α-cristobalite SiO₂(101) surface with 4.9 single silanol groups per nm², band of the rock of CH3 bonded to Si (the highest in wavenumber of 3 such; 3 modes per cell) at the reacting site before the step O-SiMe3* + MgCp2 → O-Mg(C5H5)* + Si(C5H5)Me3 (earlier: SiMe3(NMe2) binds at O-H and loses NMe2 as HNMe2), 1.6 nm² cell by PBEsol (remark: not checked against measurements) => per-cell infrared absorption intensity for light polarized normal to the surface 48 km/mol